DFT results

When the (210) surface of P2O3F4 (Pcca) is calculated with r²SCAN+rVV10, the surface energy σ is 0.1 J m⁻².
We ran DFT-r2SCAN on the (100) surface of FeTiTe (F-43m) (no spin) and found that its surface energy σ is 1.9 J m⁻².
We ran DFT-r2SCAN on the (105) surface of Sr3Cu2Sc2O5S2 (I4/mmm) (remark: perhaps lowered by a distortion) and found that its surface energy σ is 0.8 J m⁻².
We ran DFT-r2SCAN on a (01-12)-oriented surface of Sc2C (#164) and found that its surface energy σ is 1.3 J m⁻².
When a (001)-oriented surface of Sr2IrO5 (#62) is calculated with r²SCAN+rVV10, the surface energy σ is 0.8 J m⁻².
When a (102)-oriented surface of chalcopyrite CdSnP2 (#122) is calculated with r²SCAN+rVV10, the surface energy σ is 0.8 J m⁻².
We ran r²SCAN+rVV10 on a (110)-oriented surface of NdTiBi3 (#57) and found that its surface energy σ is 0.8 J m⁻².
When a (321)-oriented surface of La3Ni4Ga4 (#217) is calculated with DFT-r2SCAN, the surface energy σ is 1.3 J m⁻².
We ran DFT-r2SCAN on a (001)-oriented surface of BaGaH5 (#31) and found that its surface energy σ is 0.2 J m⁻².
When a (010)-oriented surface of SiTe (#36) is calculated with DFT-r2SCAN, the surface energy σ is 0.0 J m⁻².
When a (10-1)-oriented surface of CuMn2V3(PO4)6 (#1) is calculated with DFT-r2SCAN, the surface energy σ is 0.7 J m⁻².
When a (10-2)-oriented surface of Rb3BS3 (#14) is calculated with r²SCAN+rVV10, the surface energy σ is 0.2 J m⁻².
We ran DFT-r2SCAN on the (331) surface of Ga8As7N (F-43m) and found that its surface energy σ is 0.8 J m⁻².
When a (103)-oriented surface of MoSi2-type Ti2Pd (#139) is calculated with DFT-r2SCAN, the surface energy σ is 1.9 J m⁻².
When a (001)-oriented surface of Fe3Pt4Al (#47) is calculated with DFT-r2SCAN, the surface energy σ is 2.1 J m⁻².
We ran DFT-r2SCAN on a (110)-oriented surface of clinopyroxene CoGeO3 and found that its surface energy σ is 0.9 J m⁻².
When a (131)-oriented surface of V3Mo2B6 (#65) is calculated with DFT-r2SCAN, the surface energy σ is 2.9 J m⁻².
When the (011) surface of Mg2Al4Si5O18 (Cccm) is calculated with DFT-r2SCAN (remark: perhaps lowered by a distortion), the surface energy σ is 1.5 J m⁻².
We ran r²SCAN+rVV10 on a (031)-oriented surface of Rb5TlSe4 (#59) (remark: may be polar) and found that its surface energy σ is 0.3 J m⁻².
When the (321) surface of Co9Ge4B2 (I-42m) is calculated with DFT-r2SCAN, the surface energy σ is 1.9 J m⁻².
When a (111)-oriented surface of Mg2FeH6 (#225) (non-spin-polarized) is calculated with DFT-r2SCAN, the surface energy σ is 0.6 J m⁻².
We ran DFT-r2SCAN on a (112)-oriented surface of Sm2CoGa8 (#123) (non-spin-polarized) and found that its surface energy σ is 1.0 J m⁻².
We ran DFT-r2SCAN on a (021)-oriented surface of MgCl6 (#2) and found that its surface energy σ is 0.1 J m⁻².
When the (211) surface of NbNiAl (Amm2) is calculated with DFT-r2SCAN, the surface energy σ is 2.4 J m⁻².